Calculated properties

WC [P-6m2], free-standing 1.75 nm thick (11-20) film, 12 atomic layers, in a competing spin state with moments of up to 0.09 μB that sum to 0.16 μB / RPBE on rescaled r2SCAN geometries (remark: functionals differ widely on its moments) / energy per 24-atom cell relative to the nonmagnetic state 0.00 eV